First-principles data

Formula, Symmetry, Case, Theory, Result
gold aluminum indium oxide (Au2AlInO4), "R-3m, No. 166", -, HISS, V/N 12.7 A^3/atom
C10H14N4NiO10, P-1, at 2 GPa, vdW-DF-cx, maximum site-projected spin moment 1.548 Bohr magnetons